First-principles data

Ga2Te5 (C2/m)
functional: r2SCAN+rVV10
exfoliation energy: 18.2 meV/Å²
exfoliation energy: 88 meV/atom
layer ionisation energy: 5.14 eV
layer electron affinity: 3.99 eV

C18H10FeN6Pd (Pnnm)
functional: r2SCAN+rVV10
exfoliation energy: 25.3 meV/Å²
exfoliation energy: 35 meV/atom
layer ionisation energy: 3.92 eV
layer electron affinity: 1.99 eV

hexagonal NbSe2 (P-6m2)
functional: r2SCAN+rVV10
exfoliation energy: 22.5 meV/Å²
exfoliation energy: 78 meV/atom
layer ionisation energy: 5.60 eV
layer electron affinity: 5.52 eV

GdInI6 (C2)
functional: r2SCAN+rVV10
exfoliation energy: 11.5 meV/Å²
exfoliation energy: 68 meV/atom
exfoliation energy from a better stacking: 11.7 meV/Å²

monoclinic ZrTeS (C2/m)
functional: r2SCAN+rVV10
exfoliation energy: 18.6 meV/Å²
exfoliation energy: 79 meV/atom
layer ionisation energy: 5.18 eV

CuC4N2H4Cl2 (C2/m)
functional: r2SCAN+rVV10
exfoliation energy: 21.5 meV/Å²
exfoliation energy: 41 meV/atom
layer ionisation energy: 5.99 eV
layer electron affinity: 4.57 eV

monoclinic Ta3WSe8 (Cm)
functional: r2SCAN+rVV10
exfoliation energy: 23.4 meV/Å²
exfoliation energy: 79 meV/atom
layer states at Fermi level: 0.13 per eV per atom
layer band overlap: 0.04 eV
layer work function: 5.48 eV

Mn3CrO8 (R-3m)
functional: r2SCAN+U+rVV10
exfoliation energy: 22.1 meV/Å²
exfoliation energy: 53 meV/atom
layer ionisation energy: 8.17 eV
layer electron affinity: 7.48 eV

trigonal BeS (P-3m1)
functional: r2SCAN+rVV10
exfoliation energy: 15.8 meV/Å²
exfoliation energy: 41 meV/atom
layer ionisation energy: 6.84 eV
layer electron affinity: 2.53 eV

monoclinic PtRhS4 (C2/m)
functional: r2SCAN+rVV10
exfoliation energy: 47.6 meV/Å²
exfoliation energy: 172 meV/atom
layer states at Fermi level: 0.77 per eV per atom
layer work function: 6.40 eV

monoclinic ordered SnSe0.5S1.5 (Pm)
functional: r2SCAN+rVV10
exfoliation energy: 16.2 meV/Å²
exfoliation energy: 64 meV/atom
layer step in vacuum level: 0.18 eV

tetragonal Ba2Sc2P2O (I4/mmm)
functional: r2SCAN+rVV10
exfoliation energy: 42.1 meV/Å²
exfoliation energy: 107 meV/atom
layer states at Fermi level: 0.66 per eV per atom
layer work function: 2.83 eV
layer net moment: 0.58 μB per formula unit

monoclinic PtTeSe4 (C2/m)
functional: r2SCAN+rVV10
exfoliation energy: 21.4 meV/Å²
exfoliation energy: 89 meV/atom
layer ionisation energy: 5.23 eV

triclinic PdTi2S6 (P-1)
functional: r2SCAN+rVV10
exfoliation energy: 21.5 meV/Å²
exfoliation energy: 75 meV/atom
layer ionisation energy: 5.78 eV
layer electron affinity: 5.33 eV

VBi (Pmma)
functional: r2SCAN+rVV10
exfoliation energy: 30.1 meV/Å²
exfoliation energy: 87 meV/atom
layer states at Fermi level: 0.39 per eV per atom
layer work function: 4.19 eV
layer net moment: 0.11 μB per formula unit

orthorhombic ScOBr (Pmmn)
functional: r2SCAN+rVV10
exfoliation energy: 13.8 meV/Å²
exfoliation energy: 32 meV/atom
layer ionisation energy: 7.61 eV
layer electron affinity: 3.86 eV

Au2SiS3 (Cmc21)
functional: r2SCAN+rVV10
exfoliation energy: 20.4 meV/Å²
exfoliation energy: 78 meV/atom
layer ionisation energy: 5.60 eV

monoclinic As2O3 (P21/c)
functional: r2SCAN+rVV10
exfoliation energy: 17.4 meV/Å²
exfoliation energy: 64 meV/atom
layer ionisation energy: 6.31 eV
layer electron affinity: 1.93 eV

Sn2TaSe6 (C2/m)
functional: r2SCAN+rVV10
exfoliation energy: 17.1 meV/Å²
exfoliation energy: 71 meV/atom
exfoliation energy from a better stacking: 18.1 meV/Å²
layer states at Fermi level: 0.18 per eV per atom
layer work function: 5.35 eV

Tl2O (R-3m)
functional: r2SCAN+rVV10
exfoliation energy: 23.1 meV/Å²
exfoliation energy: 82 meV/atom
exfoliation energy from a better stacking: 23.2 meV/Å²

monoclinic BiSbAs (C2/m)
functional: r2SCAN+rVV10
exfoliation energy: 24.3 meV/Å²
exfoliation energy: 187 meV/atom
exfoliation energy without relaxing the layer: 33.7 meV/Å²
layer ionisation energy: 4.82 eV

orthorhombic Ta2PtS5 (Cmcm)
functional: r2SCAN+rVV10
exfoliation energy: 19.8 meV/Å²
exfoliation energy: 66 meV/atom
layer work function: 5.38 eV
layer thickness between outermost nuclei: 4.38 Å
layer strain when freed: 0.0 %

MnP2S6 (C2)
functional: r2SCAN+rVV10
exfoliation energy: 16.9 meV/Å²
exfoliation energy: 55 meV/atom
layer ionisation energy: 6.43 eV
layer electron affinity: 5.63 eV

V3IBr7 (Cm)
functional: r2SCAN+U+rVV10
exfoliation energy: 12.9 meV/Å²
exfoliation energy: 58 meV/atom
layer step in vacuum level: 0.18 eV
layer net moment: 7 μB per formula unit

monoclinic ordered Mg0.5Hg0.5Cl2 (C2/m)
functional: r2SCAN+rVV10
exfoliation energy: 11.8 meV/Å²
exfoliation energy: 48 meV/atom
layer ionisation energy: 7.91 eV
layer electron affinity: 4.74 eV

monoclinic Ta2MoS6 (Cm)
functional: r2SCAN+rVV10
exfoliation energy: 23.5 meV/Å²
exfoliation energy: 73 meV/atom
layer states at Fermi level: 0.41 per eV per atom
layer work function: 6.12 eV
layer thickness between outermost nuclei: 3.10 Å

rhombohedral ordered Hf0.25Zr0.75S2 (R-3m)
functional: r2SCAN+rVV10
exfoliation energy: 16.0 meV/Å²
exfoliation energy: 62 meV/atom
exfoliation energy from a better stacking: 17.9 meV/Å²
layer ionisation energy: 6.77 eV

Sr3CaBr8 (R-3m)
functional: r2SCAN+rVV10
exfoliation energy: 9.9 meV/Å²
exfoliation energy: 58 meV/atom
layer ionisation energy: 7.93 eV
layer electron affinity: 2.32 eV

trigonal Ba2Pt (P-3m1)
functional: r2SCAN+rVV10
exfoliation energy: 32.5 meV/Å²
exfoliation energy: 193 meV/atom
layer states at Fermi level: 0.88 per eV per atom
layer work function: 2.56 eV
layer net moment: 0.21 μB per formula unit

trigonal Cr3TeI6Cl (P3m1)
functional: r2SCAN+U+rVV10
exfoliation energy: 15.7 meV/Å²
exfoliation energy: 75 meV/atom
layer step in vacuum level: 0.06 eV

monoclinic Co2NbS3 (P21/m)
functional: r2SCAN+rVV10
exfoliation energy: 22.6 meV/Å²
exfoliation energy: 69 meV/atom
layer work function: 4.97 eV
layer thickness between outermost nuclei: 3.29 Å
layer strain when freed: -0.2 %

trigonal GdHBrCl (P-3m1)
functional: r2SCAN+rVV10
exfoliation energy: 13.4 meV/Å²
exfoliation energy: 42 meV/atom
layer step in vacuum level: 0.04 eV
layer thickness between outermost nuclei: 3.68 Å